Simulation summary

According to HSE06 hybrid DFT, substitutional Ti on the Hf site adjacent to substitutional C on the O site in HfO₄Zr (space group Pc, monoclinic) (polar orthorhombic phase, Hf and Zr in alternate (001) planes, charge +1, spin 1/2, on the O site with 2 Hf and 1 Zr at a mean 2.11 Å, about C1 symmetry, nucleus: Zr with 6 O at 2.03 to 2.28 Å and 1 C at 2.59 Å, 2.59 Å from the atom with the most spin) (remark: hardly checked against measurements for such a metal; this charge is never the stable one; the isotropic part is numerically unsure by about 3 MHz; the isotropic part lacks core polarization) has an A(⁹¹Zr) principal value (smallest in magnitude) of -61.3 MHz, an A(⁹¹Zr) principal value (middle in magnitude) of -62.2 MHz and a ⁹¹Zr hyperfine interaction tensor eigenvalue of greatest magnitude of -90.6 MHz. According to HSE06 hybrid DFT, Nb on Zr's site next to interstitial H in monoclinic ZrO2 (space group P21/c) (charge +1, spin 1/2, about C1 symmetry, nucleus: Zr with 7 O at 2.05 to 2.28 Å, 3.43 Å from the atom with the most spin) (remark: hardly checked against measurements for such a metal; the isotropic part is numerically unsure by about 3 MHz; the isotropic part lacks core polarization) has an A(⁹¹Zr) principal value (smallest in magnitude) of -4.67 MHz, an A(⁹¹Zr) principal value (middle in magnitude) of -5.20 MHz and a ⁹¹Zr hyperfine interaction tensor eigenvalue of greatest magnitude of -6.04 MHz.